Calculated properties

| formula | system | functional | remark | result |
|---|---|---|---|---|
| bare Ge(001)-(2×1) surface, biaxial strain +1.5% | reaction PH3(g) → PH2* + H* (dissociative adsorption) at the two atoms of one dimer (bare Ge and bare Ge), in-plane supercell area 2.64 nm² | HSE06-D3(BJ)//r2SCAN+rVV10 | not checked against measurements | adsorption energy before reaction (negative if bound) -1.12 eV; reaction energy (from the separated reactants to the product) -1.61 eV |
| clean (001) surface of silicon with 2×1 periodicity | reaction SiHCl3(g) → SiCl3* + H* (dissociative adsorption) at neighbouring atoms of two dimers in one row (bare Si and bare Si), in-plane supercell area 2.36 nm² | r2SCAN+rVV10 | not checked against measurements | adsorption energy before reaction (negative if bound) -0.41 eV |
| hydroxylated m-ZrO₂(-111) (4.5 bridging OH nm⁻²) | reaction OH* + EtSH → SEt* + H2O (surface group's replacement), in-plane supercell area 1.33 nm² | ωB97M-V//r2SCAN+rVV10 | not checked against measurements | adsorption energy before reaction (negative if bound) -0.95 eV |
| alpha-cristobalite SiO₂ (101) surface, single silanol coverage 4.9 /nm² | reaction O-H* + VOCl3 → O-VOCl2* + HCl (first ligand exchange), in-plane supercell area 1.63 nm² | ωB97M-V//r2SCAN+rVV10 | not checked against measurements | adsorption energy before reaction (negative if bound) -0.48 eV; reaction energy (from the separated reactants to the separated products) -0.10 eV; reaction energy (from the separated reactants to the separated products, at the best site found) -0.25 eV; reaction energy (from the separated reactants to the adsorbed products, before desorption) -0.52 eV; desorption energy of the gaseous product 0.42 eV |
| clean GaAs(110) surface | reaction Mg(C5H5)2(g) → MgC5H5* + C5H5* (dissociative adsorption; MgC5H5 goes to the Ga atom and C5H5 to the As atom) at two top atoms that surface each other across a trough (bare Ga and bare As), in-plane supercell area 1.35 nm² | HSE06-D3(BJ)//r2SCAN+rVV10 | not checked against measurements | adsorption energy before reaction (negative if bound) -1.20 eV; reaction energy (from the separated reactants to the product) 0.53 eV |
| chlorine-terminated Si(001)-2×1 surface | reaction SiH4(g) + Cl* → H* + SiH3Cl(g) (exchange with a surface group; the two bonds swap partners) at a surface Ge atom next to Si, in-plane supercell area 2.36 nm² | RPBE//r2SCAN+rVV10 | not checked against measurements | adsorption energy before reaction (negative if bound) 0.08 eV |
| 4H-SiC(000-1), with one H on each top C atom | etch step (*Si)3CH + H2O(g) → (*Si)3C(OH) + H2(g) (H2O replacing H), 0.98 nm² cell | HSE06-D3(BJ)//r2SCAN+rVV10 with a CCSD(T) cluster correction | not checked against measurements; on the hexagonally stacked one of this polytype's two terraces | adsorption energy before reaction (negative if bound) -0.14 eV; reaction energy (from the separated reactants to the separated products) 1.54 eV; reaction energy (from the separated reactants to the adsorbed products, before desorption) 1.47 eV; desorption energy of the gaseous product 0.06 eV |
| clean Si(001)-2×1, with one Sb atom just under the site | reaction AsH3(g) → AsH2* + H* (dissociative adsorption) at the two atoms of one dimer (bare Si and bare Si), 2.36 nm² cell | rev-vdW-DF2//r2SCAN+rVV10 | not checked against measurements; its electronic state is in doubt | adsorption energy before reaction (negative if bound) -0.86 eV |
| anatase TiO₂(001) with a terminal hydroxyl coverage of 4.7 OH/nm² | reaction O-H* + ZnEt2 → O-ZnEt* + C2H6 (first ligand exchange), in-plane supercell area 1.28 nm² | rev-vdW-DF2//r2SCAN+rVV10 | not checked against measurements | adsorption energy before reaction (negative if bound) -0.50 eV; reaction energy (from the separated reactants to the separated products) -1.64 eV; reaction energy (from the separated reactants to the adsorbed products, before desorption) -1.80 eV; desorption energy of the gaseous product 0.16 eV |
| pristine Ir(111) surface | reaction AlMe2(OiPr) → AlMe(OiPr)* + Me* (dissociative adsorption), in-plane supercell area 1.02 nm² | RPBE//r2SCAN+rVV10 | not checked against measurements | adsorption energy before reaction (negative if bound) -0.63 eV; reaction energy (from the separated reactants to the product) -0.53 eV; reaction energy (from the separated reactants to the product, at the best site found) -0.92 eV |
| α-AlF3(01-12) with one added AlF3 unit | ligand transfer F* + Si(CH3)4 → CH3* + SiF(CH3)3, which hands CH3 to the added Al atom (originally bonded to 5 F), 1.92 nm² cell | ωB97M-V//r2SCAN+rVV10 | not checked against measurements | adsorption energy before reaction (negative if bound) -0.88 eV; reaction energy (from the separated reactants to the adsorbed products, before desorption) -1.07 eV; reaction energy (from the separated reactants to the separated products, in the surface's lowest form found) 0.13 eV |
| unpassivated β-Si₃N₄ (0001) surface | etch step CH3F(g) → CH3 (on 1 N) + F (on 1 Si) (CH3F breaking its C-F bond), A_cell = 1.50 nm² | r2SCAN+rVV10 | not checked against measurements; the surface is metastable, as it has a lower form | adsorption energy before reaction (negative if bound) -1.23 eV; reaction energy (from the separated reactants to the product) -4.51 eV |
| amorphous HfO₂ with 6.7 F/nm² | ligand transfer F* + NbCl5 → Cl* + NbFCl4, which hands Cl to a top Hf atom (originally bonded to 5 F and 1 O), 1.19 nm² slab cell | r2SCAN+rVV10 | not checked against measurements; one patch of a glass that a learned potential made; the surface is metastable, as it has a lower form | adsorption energy before reaction (negative if bound) -1.55 eV; reaction energy (from the separated reactants to the adsorbed products, before desorption) -0.87 eV |
| NH₂/H-terminated AlN(10-10), with one NH₂ per surface Al and one H per surface N | reaction N-H* + AlMe2Cl → N-AlMeCl* + CH4 (first ligand exchange), in-plane supercell area 0.93 nm² | r2SCAN+rVV10 | not checked against measurements | adsorption energy before reaction (negative if bound) -1.82 eV; reaction energy (from the separated reactants to the separated products) -2.64 eV; reaction energy (from the separated reactants to the separated products, at the best site found) -2.87 eV; reaction energy (from the separated reactants to the adsorbed products, before desorption) -2.76 eV; desorption energy of the gaseous product 0.12 eV |
| pristine Mo(110) surface | reaction N2H4 → NH2* + NH2* (dissociative adsorption), in-plane supercell area 1.12 nm² | RPBE//r2SCAN+rVV10 | not checked against measurements | adsorption energy before reaction (negative if bound) -0.92 eV; reaction energy (from the separated reactants to the product) -3.44 eV; reaction energy (from the separated reactants to the product, at the best site found) -3.45 eV |
| hydroxylated α-Al2O3(0001), with 15.3 bridging OH per nm² | reaction O-H* + SiH3(NSi2H6) → O-SiH3* + disilazane (first ligand exchange), 1.37 nm² cell | rev-vdW-DF2//r2SCAN+rVV10 | not checked against measurements | adsorption energy before reaction (negative if bound) -0.55 eV; reaction energy (from the separated reactants to the separated products) -0.33 eV; reaction energy (from the separated reactants to the separated products, at the best site found) -0.55 eV; reaction energy (from the separated reactants to the adsorbed products, before desorption) -1.13 eV; desorption energy of the gaseous product 0.79 eV |